Simulation summary

| crystal | space group | case | functional | remark | result |
|---|---|---|---|---|---|
| amorphous HfO$_{2}$ with 6.7×10¹⁴ OH/cm² | - | inhibitor layer of hexanethiol (bound by HexSH + OH* → C6H13S* + H2O), cell footprint 1.19 nm² | ωB97M-V//r2SCAN+rVV10 | r2SCAN+rVV10 missed its lab check on layers' densities and losses; one patch of a glass that a learned potential made; the full layer is unfavourable at 200 °C and 100 Pa | saturated surface coverage, with filling stopped when sites run out or the energy gain per further molecule is more than 0.8 eV below that of the first 4.2 molecules per nm² |
| RuO$_{4}$* dissociation to RuO$_{3}$* + O* on O/Ru(0001) with an initial coverage of 9.8 O atoms/nm² | - | 1.02 nm² of surface per periodic cell | optB88-vdW//rev-vdW-DF2 | this method puts whole depositions too far uphill | reaction energy for separately adsorbed reactants and products -0.96 eV |
| alpha-quartz silicon(IV) oxide | P3$_{2}$21 | pair made of carbon on the oxygen site and germanium on the silicon site, charge 0, spin 1, about C1 symmetry, nucleus: O with 1 Si at 1.61 Å and 1 Ge at 1.74 Å, 2.96 Å from the atom with the most spin | HSE06 | - | oxygen-17 hyperfine interaction tensor eigenvalue closest to zero -5.13 MHz; intermediate-magnitude principal value of the ¹⁷O hyperfine tensor -5.76 MHz; oxygen-17 hyperfine interaction tensor eigenvalue farthest from zero -13.3 MHz; core-polarisation term of the isotropic ¹⁷O HFCC 2.06 MHz |
| Si(100)-(2×1), with one H on each dimer atom, carrying the product of Mo(CO)6 → Mo(CO)5* + CO | - | reaction Mo(CO)5* + H2 → Mo(CO)4(H2)* + CO, 1.18 nm² supercell, gas pressure 10 Pa | transition-state theory on optB88-vdW//r2SCAN+rVV10 | not checked against measurements; a lower path may exist; the ligand could probably leave far faster unaided | k$_{B}$ T² d ln k/dT for the reaction from the adsorbed state at 250 °C 1.55 eV; log10(k/s⁻¹) from the adsorbed state at 250 °C -2.7; decadic logarithm of the reverse reaction rate constant, k in s⁻¹, at 250 °C 8.5; log10 of the reactive sticking coefficient at 250 °C -14.7 |
| substitutional Y at the Al site in an amorphous Al$_{2}$O$_{3}$ stack between Mo(110) electrodes with 6.2 extra O/nm² | - | 2.4 Å off the electrode's outermost plane at interface 1, site: 5 O, 8.9×10¹³ per cm² | r²SCAN | one site in one model | Bader electrons gained by the electrode from the defect 0.07; shortest bond length of the Y atom, to O 2.12 Å; Bader charge of the Y atom 2.13 e |
| polar orthorhombic (Pca21) ZrO2 with Al on 3.12% of the cation sites, Gd on 3.12% of the cation sites and compensating vacancies on 1.56% of the O sites | - | stress-free, one quasi-random Zr30AlGdO63 cell, uniform polarization reversal with oxygen crossing the cation planes, through Pbcm | r²SCAN | the same calculation in r2SCAN+rVV10 missed its lab check; real films switch at far lower fields | intrinsic E$_{c}$ from the steepest slope of the path (forward) 12.7 MV/cm; intrinsic coercive field from max. dE/dP along the path, backward switching 12.4 MV/cm |
| amorphous InGaZnO4 (cooled at 270 K/ps) | - | O atom (bonded to 1 In, 1 Ga and 1 Zn; 3.19 Å from the defect) at interstitial H (charge +1; as a hydroxyl; nearest metals Ga at 2.5 Å, Zn at 2.5 Å, Ga at 2.7 Å, Ga at 3.4 Å and In at 3.4 Å) | r²SCAN | such values missed their lab check; a learned potential made the glass | nuclear quadrupole coupling constant C_Q of ¹⁷O 5.26 MHz; EFG asymmetry parameter η 0.32 |
| polar orthorhombic (Pca21) HfO2 with Ce on 6.25% of the cation sites | - | (001) film at -2% biaxial strain, one quasi-random Hf30Ce2O64 cell, uniform polarization reversal with oxygen crossing the cation planes, through Pbcm | r2SCAN+rVV10 | - | volume per cation site at the transition state 32.47 Å3; calculated bandgap energy (at the transition state) 2.32 eV |
| reaction cyclo[CCHCHCHCH]* → cyclo[CCCHCHCH]* + H* on Al3Ta(110) | - | - | non-spin-polarized r2SCAN+rVV10//rev-vdW-DF2 in VASP | the same calculation in rev-vdW-DF2 missed its lab check; these minima needn't be the lowest | E$_{a}$,fwd (from the adjacent pre-TS minimum) 1.230 eV; E$_{TS}$ − E(local minimum just after the TS) 0.275 eV |
| ordered Hf$_{0.5}$Zr$_{0.5}$O$_{2}$ | Pc | hydrogen at an interstitial site, polar orthorhombic phase, Hf and Zr in alternate (001) planes, charge +1, C1 symmetry, atom: the defect's H, with 1 O, 1 Zr and 1 Hf as neighbours | r²SCAN | - | highest local vibrational mode (LVM) frequency with only this atom allowed to move 3467 cm-1; single-atom vibrational frequency along the axis of intermediate stiffness with all other atoms frozen 940 cm-1; single-atom vibrational frequency in the softest direction with all other atoms frozen 790 cm-1 |
| orthorhombic calcium hafnium oxide | Pnma | - | HSE06 on r2SCAN+rVV10 geometries | - | calculated bandgap energy 6.17 eV |
| otherwise H-covered 4H-SiC(000-1) with bilayer steps | - | reaction H2(g) + Cl* → H* + HCl(g) (exchange with a surface group; the two bonds swap partners) at a surface Si atom at a step's edge, a neighbouring Si bears H, 2.62 nm² cell | r2SCAN+rVV10 | - | length of the newly formed H-Si bond in the product 1.50 Å |
| gaseous Zn(OMe)2⁻ | - | doublet, anion of: dimethoxozinc | ωB97X-D3(BJ) | - | zero-point energy E$_{ZP}$ 2.185 eV |
| a free-standing (110) film of 4 cation layers cut from rutile (P42/mnm) SnO2 | - | 2×1 cell, with 2 × (O replaced by NH) on each face per 43 Å² cell | PBEsol on r2SCAN+rVV10 geometries | not checked against measurements; sensitive to the arrangement of H | unsigned vacuum potential jump ΔV$_{vac}$ between opposite faces 0.00 eV |
| trigonally bonded (sp²) a-BN | - | one N2 molecule, most stable site in a single supercell, center 2.74 Å from the nearest unperturbed host atom, shortest guest–host distance d(N–B) = 2.82 Å | rev-vdW-DF2 on r2SCAN+rVV10 geometries | not checked against measurements; the glass is a bond-switching model; for the intact gas, which may also react with the glass | ΔE$_{sol}$ (free gas → dissolved state, negative if exothermic) 0.11 eV |
| gas-phase reaction Sc(MeCp)3 → Sc(cyclo[C(CH2)CHCHCHCH])(MeCp) + MeCpH | - | MeCpH: 1-methylcyclopentadiene | CCSD(T)//PBE0-D3(BJ) | the same calculation in ωB97M-V missed its lab check on main-group barriers; the saddle lies below the separated products; a bond opens before this saddle, over an unknown barrier | activation enthalpy of an individual reaction step at 298 K 173.3 kJ mol⁻¹ |